{"compound": "β-NbPt3", "system": "r2SCAN structure, axes a < b < c", "method": "HSE06 + Boltzmann transport with a constant mean free path", "remark": "the same calculation in r2SCAN missed its lab check; the mean Hall coefficient's sign depends on the scattering that is assumed; so anisotropic that a polycrystal's value can lie far from the mean", "ordinary weak-field Hall coefficient at 295 K (negative if electron-like) (averaged over directions) [×10⁻¹⁰ m³/C]": -4.45}
{"compound": "La5RuPb3", "space_group": "P63/mcm", "system": "r2SCAN structure", "method": "r2SCAN + Boltzmann transport with a constant relaxation time", "remark": "this method missed its lab check on Hall coefficients for a constant mean free path; the mean Hall coefficient's sign depends on the scattering that is assumed; so anisotropic that a polycrystal's value can lie far from the mean", "ordinary weak-field Hall coefficient at 295 K (negative if electron-like) (field along a) [×10⁻¹⁰ m³/C]": -4.32, "ordinary weak-field Hall coefficient at 295 K (negative if electron-like) (field along c) [×10⁻¹⁰ m³/C]": -0.894, "ordinary weak-field Hall coefficient at 295 K (negative if electron-like) (averaged over directions) [×10⁻¹⁰ m³/C]": -3.18}
{"compound": "La2Ir7", "space_group": "R-3m", "system": "r2SCAN structure", "method": "LAK + Boltzmann transport with a constant mean free path", "remark": "the same calculation in r2SCAN missed its lab check", "ordinary weak-field Hall coefficient at 295 K (negative if electron-like) (field along a) [×10⁻¹⁰ m³/C]": 2.05, "ordinary weak-field Hall coefficient at 295 K (negative if electron-like) (field along c) [×10⁻¹⁰ m³/C]": 2.24, "ordinary weak-field Hall coefficient at 295 K (negative if electron-like) (averaged over directions) [×10⁻¹⁰ m³/C]": 2.11}
{"compound": "In4PbBi3", "space_group": "I4/mcm, tetragonal", "system": "r2SCAN structure", "method": "PBEsol + Boltzmann transport with a constant relaxation time", "remark": "the same calculation in r2SCAN missed its lab check on Hall coefficients for a constant mean free path; without dispersion, so weakly bound layers or chains may lie too far apart; so anisotropic that a polycrystal's value can lie far from the mean", "ordinary weak-field Hall coefficient at 295 K (negative if electron-like) (field along a) [×10⁻¹⁰ m³/C]": 10.4, "ordinary weak-field Hall coefficient at 295 K (negative if electron-like) (field along c) [×10⁻¹⁰ m³/C]": 5.55, "ordinary weak-field Hall coefficient at 295 K (negative if electron-like) (averaged over directions) [×10⁻¹⁰ m³/C]": 8.78}
{"compound": "Y2Al", "space_group": "Pnma, orthorhombic", "system": "r2SCAN structure, axes b < a < c", "method": "r2SCAN + spin-orbit coupling + Boltzmann transport with a constant mean free path", "remark": "the same calculation in r2SCAN missed its lab check", "ordinary weak-field Hall coefficient at 295 K (negative if electron-like) (field along a) [×10⁻¹⁰ m³/C]": 1.28, "ordinary weak-field Hall coefficient at 295 K (negative if electron-like) (field along b) [×10⁻¹⁰ m³/C]": 4.67, "ordinary weak-field Hall coefficient at 295 K (negative if electron-like) (field along c) [×10⁻¹⁰ m³/C]": -11.5, "ordinary weak-field Hall coefficient at 295 K (negative if electron-like) (averaged over directions) [×10⁻¹⁰ m³/C]": -1.84}
{"compound": "ullmannite-type PdSbSe", "system": "r2SCAN structure", "method": "LAK + Boltzmann transport with a constant relaxation time", "remark": "the same calculation in r2SCAN missed its lab check on Hall coefficients for a constant mean free path; the mean Hall coefficient's sign depends on the scattering that is assumed", "ordinary weak-field Hall coefficient at 295 K (negative if electron-like) [×10⁻¹⁰ m³/C]": -9.91}
{"compound": "Li2Ca2Ta3O10", "space_group": "I4/mmm", "system": "r2SCAN structure", "method": "PBEsol + Boltzmann transport with a constant relaxation time", "remark": "the same calculation in r2SCAN missed its lab check on Hall coefficients for a constant mean free path; so anisotropic that a polycrystal's value can lie far from the mean; numerically unsure, as it hardly conducts in one direction", "ordinary weak-field Hall coefficient at 295 K (negative if electron-like) (field along a) [×10⁻¹⁰ m³/C]": -3.58, "ordinary weak-field Hall coefficient at 295 K (negative if electron-like) (field along c) [×10⁻¹⁰ m³/C]": -14.5, "ordinary weak-field Hall coefficient at 295 K (negative if electron-like) (averaged over directions) [×10⁻¹⁰ m³/C]": -7.23}
{"compound": "ordered Na0.5Li2.5Sn2", "space_group": "R3m, rhombohedral", "system": "r2SCAN structure", "method": "LAK + Boltzmann transport with a constant mean free path", "remark": "the same calculation in r2SCAN missed its lab check", "ordinary weak-field Hall coefficient at 295 K (negative if electron-like) (field along a) [×10⁻¹⁰ m³/C]": -12.6, "ordinary weak-field Hall coefficient at 295 K (negative if electron-like) (field along c) [×10⁻¹⁰ m³/C]": -5.20, "ordinary weak-field Hall coefficient at 295 K (negative if electron-like) (averaged over directions) [×10⁻¹⁰ m³/C]": -10.1}
{"compound": "Sr2Pd", "space_group": "Pnma, orthorhombic", "system": "r2SCAN structure, axes b < a < c", "method": "PBEsol + Boltzmann transport with a constant mean free path", "remark": "the same calculation in r2SCAN missed its lab check", "ordinary weak-field Hall coefficient at 295 K (negative if electron-like) (field along a) [×10⁻¹⁰ m³/C]": -6.62, "ordinary weak-field Hall coefficient at 295 K (negative if electron-like) (field along b) [×10⁻¹⁰ m³/C]": -7.87, "ordinary weak-field Hall coefficient at 295 K (negative if electron-like) (field along c) [×10⁻¹⁰ m³/C]": -23.6, "ordinary weak-field Hall coefficient at 295 K (negative if electron-like) (averaged over directions) [×10⁻¹⁰ m³/C]": -12.7}
{"compound": "ZrNiP2", "space_group": "P4/nmm, tetragonal", "system": "r2SCAN structure", "method": "LAK + Boltzmann transport with a constant mean free path", "remark": "the same calculation in r2SCAN missed its lab check; a component's sign depends on the scattering that is assumed; so anisotropic that a polycrystal's value can lie far from the mean", "ordinary weak-field Hall coefficient at 295 K (negative if electron-like) (field along a) [×10⁻¹⁰ m³/C]": -2.34, "ordinary weak-field Hall coefficient at 295 K (negative if electron-like) (field along c) [×10⁻¹⁰ m³/C]": -4.23, "ordinary weak-field Hall coefficient at 295 K (negative if electron-like) (averaged over directions) [×10⁻¹⁰ m³/C]": -2.97}
{"compound": "Ta6Zn7", "space_group": "R-3m, rhombohedral", "system": "r2SCAN structure", "method": "r2SCAN + spin-orbit coupling + Boltzmann transport with a constant relaxation time", "remark": "the same calculation in r2SCAN missed its lab check on Hall coefficients for a constant mean free path", "ordinary weak-field Hall coefficient at 295 K (negative if electron-like) (field along a) [×10⁻¹⁰ m³/C]": 8.19, "ordinary weak-field Hall coefficient at 295 K (negative if electron-like) (field along c) [×10⁻¹⁰ m³/C]": -22.8, "ordinary weak-field Hall coefficient at 295 K (negative if electron-like) (averaged over directions) [×10⁻¹⁰ m³/C]": -2.13}
{"compound": "Ag3Sb", "space_group": "Pmmn", "system": "r2SCAN structure, axes a < c < b", "method": "r2SCAN + spin-orbit coupling + Boltzmann transport with a constant mean free path", "remark": "the same calculation in r2SCAN missed its lab check; a component's sign depends on the scattering that is assumed", "ordinary weak-field Hall coefficient at 295 K (negative if electron-like) (field along a) [×10⁻¹⁰ m³/C]": -27.0, "ordinary weak-field Hall coefficient at 295 K (negative if electron-like) (field along b) [×10⁻¹⁰ m³/C]": 1.43, "ordinary weak-field Hall coefficient at 295 K (negative if electron-like) (field along c) [×10⁻¹⁰ m³/C]": -8.99, "ordinary weak-field Hall coefficient at 295 K (negative if electron-like) (averaged over directions) [×10⁻¹⁰ m³/C]": -11.5}
{"compound": "Mo3CoB3", "space_group": "Cmcm, orthorhombic", "system": "r2SCAN structure, axes a < b < c", "method": "r2SCAN + spin-orbit coupling + Boltzmann transport with a constant relaxation time", "remark": "the same calculation in r2SCAN missed its lab check on Hall coefficients for a constant mean free path; a component's sign depends on the scattering that is assumed", "ordinary weak-field Hall coefficient at 295 K (negative if electron-like) (field along a) [×10⁻¹⁰ m³/C]": 5.00, "ordinary weak-field Hall coefficient at 295 K (negative if electron-like) (field along b) [×10⁻¹⁰ m³/C]": -0.619, "ordinary weak-field Hall coefficient at 295 K (negative if electron-like) (field along c) [×10⁻¹⁰ m³/C]": -5.04, "ordinary weak-field Hall coefficient at 295 K (negative if electron-like) (averaged over directions) [×10⁻¹⁰ m³/C]": -0.221}
{"compound": "La2Ni2I", "space_group": "P-6m2, hexagonal", "system": "r2SCAN structure", "method": "PBEsol + Boltzmann transport with a constant relaxation time", "remark": "the same calculation in r2SCAN missed its lab check on Hall coefficients for a constant mean free path; without dispersion, so weakly bound layers or chains may lie too far apart; the mean Hall coefficient's sign depends on the scattering that is assumed; so anisotropic that a polycrystal's value can lie far from the mean", "ordinary weak-field Hall coefficient at 295 K (negative if electron-like) (field along a) [×10⁻¹⁰ m³/C]": -1.49, "ordinary weak-field Hall coefficient at 295 K (negative if electron-like) (field along c) [×10⁻¹⁰ m³/C]": 10.7, "ordinary weak-field Hall coefficient at 295 K (negative if electron-like) (averaged over directions) [×10⁻¹⁰ m³/C]": 2.57}
{"compound": "Ni2TiSn", "space_group": "Fm-3m", "system": "r2SCAN structure", "method": "r2SCAN + Boltzmann transport with a constant mean free path", "remark": "this method missed its lab check; the lattice has imaginary phonons at 295 K in one or more functionals", "ordinary weak-field Hall coefficient at 295 K (negative if electron-like) [×10⁻¹⁰ m³/C]": 2.99}
{"compound": "LiPdAl2", "space_group": "Fm-3m, cubic", "system": "r2SCAN structure", "method": "HSE06 + Boltzmann transport with a constant mean free path", "remark": "the same calculation in r2SCAN missed its lab check", "ordinary weak-field Hall coefficient at 295 K (negative if electron-like) [×10⁻¹⁰ m³/C]": 2.31}
{"compound": "LiRuGa2", "space_group": "Fm-3m, cubic", "method": "RPBE + Boltzmann transport with electron-phonon scattering", "remark": "the same calculation in r2SCAN missed its lab check on Hall coefficients for a constant mean free path", "ordinary weak-field Hall coefficient at 295 K (negative if electron-like) [×10⁻¹⁰ m³/C]": 0.310, "phonon-limited Hall mobility at 295 K [cm²/(V s)]": 1.5}
{"compound": "delta-Ga", "system": "r2SCAN structure", "method": "HSE06 + Boltzmann transport with a constant mean free path", "remark": "the same calculation in r2SCAN missed its lab check; the mean Hall coefficient's sign depends on the scattering that is assumed", "ordinary weak-field Hall coefficient at 295 K (negative if electron-like) (field along a) [×10⁻¹⁰ m³/C]": -0.346, "ordinary weak-field Hall coefficient at 295 K (negative if electron-like) (field along c) [×10⁻¹⁰ m³/C]": -0.652, "ordinary weak-field Hall coefficient at 295 K (negative if electron-like) (averaged over directions) [×10⁻¹⁰ m³/C]": -0.448}
{"compound": "Lu2Pt", "space_group": "Pnma, orthorhombic", "system": "r2SCAN structure, axes b < a < c", "method": "HSE06 + Boltzmann transport with a constant mean free path", "remark": "the same calculation in r2SCAN missed its lab check; a component's sign depends on the scattering that is assumed; so anisotropic that a polycrystal's value can lie far from the mean", "ordinary weak-field Hall coefficient at 295 K (negative if electron-like) (field along a) [×10⁻¹⁰ m³/C]": -0.320, "ordinary weak-field Hall coefficient at 295 K (negative if electron-like) (field along b) [×10⁻¹⁰ m³/C]": -2.72, "ordinary weak-field Hall coefficient at 295 K (negative if electron-like) (field along c) [×10⁻¹⁰ m³/C]": 1.31, "ordinary weak-field Hall coefficient at 295 K (negative if electron-like) (averaged over directions) [×10⁻¹⁰ m³/C]": -0.575}
{"compound": "Ba3Al2Ge2", "space_group": "Immm", "system": "r2SCAN structure, axes a < b < c", "method": "LAK + Boltzmann transport with a constant mean free path", "remark": "the same calculation in r2SCAN missed its lab check; a component's sign depends on the scattering that is assumed; so anisotropic that a polycrystal's value can lie far from the mean", "ordinary weak-field Hall coefficient at 295 K (negative if electron-like) (field along a) [×10⁻¹⁰ m³/C]": 24.8, "ordinary weak-field Hall coefficient at 295 K (negative if electron-like) (field along b) [×10⁻¹⁰ m³/C]": -24.1, "ordinary weak-field Hall coefficient at 295 K (negative if electron-like) (field along c) [×10⁻¹⁰ m³/C]": -2.58, "ordinary weak-field Hall coefficient at 295 K (negative if electron-like) (averaged over directions) [×10⁻¹⁰ m³/C]": -0.634}
{"compound": "MgIr2", "space_group": "P63/mmc", "system": "r2SCAN structure", "method": "LAK + Boltzmann transport with a constant relaxation time", "remark": "the same calculation in r2SCAN missed its lab check on Hall coefficients for a constant mean free path", "ordinary weak-field Hall coefficient at 295 K (negative if electron-like) (field along a) [×10⁻¹⁰ m³/C]": 1.98, "ordinary weak-field Hall coefficient at 295 K (negative if electron-like) (field along c) [×10⁻¹⁰ m³/C]": 5.42, "ordinary weak-field Hall coefficient at 295 K (negative if electron-like) (averaged over directions) [×10⁻¹⁰ m³/C]": 3.13}
{"compound": "Ir3Si", "space_group": "I4/mcm, tetragonal", "system": "r2SCAN structure", "method": "r2SCAN + spin-orbit coupling + Boltzmann transport with a constant relaxation time", "remark": "the same calculation in r2SCAN missed its lab check on Hall coefficients for a constant mean free path; the mean Hall coefficient's sign depends on the scattering that is assumed", "ordinary weak-field Hall coefficient at 295 K (negative if electron-like) (field along a) [×10⁻¹⁰ m³/C]": -0.458, "ordinary weak-field Hall coefficient at 295 K (negative if electron-like) (field along c) [×10⁻¹⁰ m³/C]": -0.212, "ordinary weak-field Hall coefficient at 295 K (negative if electron-like) (averaged over directions) [×10⁻¹⁰ m³/C]": -0.376}
{"compound": "ZrGa", "space_group": "I41/amd, tetragonal", "system": "r2SCAN structure", "method": "LAK + Boltzmann transport with a constant relaxation time", "remark": "the same calculation in r2SCAN missed its lab check on Hall coefficients for a constant mean free path; the mean Hall coefficient's sign depends on the scattering that is assumed; so anisotropic that a polycrystal's value can lie far from the mean", "ordinary weak-field Hall coefficient at 295 K (negative if electron-like) (field along a) [×10⁻¹⁰ m³/C]": 0.775, "ordinary weak-field Hall coefficient at 295 K (negative if electron-like) (field along c) [×10⁻¹⁰ m³/C]": 0.830, "ordinary weak-field Hall coefficient at 295 K (negative if electron-like) (averaged over directions) [×10⁻¹⁰ m³/C]": 0.793}
{"compound": "LiPt", "space_group": "P-6m2, hexagonal", "system": "r2SCAN structure", "method": "r2SCAN + Boltzmann transport with a constant mean free path", "remark": "this method missed its lab check; the mean Hall coefficient's sign depends on the scattering that is assumed; so anisotropic that a polycrystal's value can lie far from the mean", "ordinary weak-field Hall coefficient at 295 K (negative if electron-like) (field along a) [×10⁻¹⁰ m³/C]": -1.63, "ordinary weak-field Hall coefficient at 295 K (negative if electron-like) (field along c) [×10⁻¹⁰ m³/C]": 1.14, "ordinary weak-field Hall coefficient at 295 K (negative if electron-like) (averaged over directions) [×10⁻¹⁰ m³/C]": -0.707}